DFT results

formula  symmetry  theory  volume per atom [Å³ per atom]
Sr2Ca6Si3Ge  Pm  PBEsol  28.2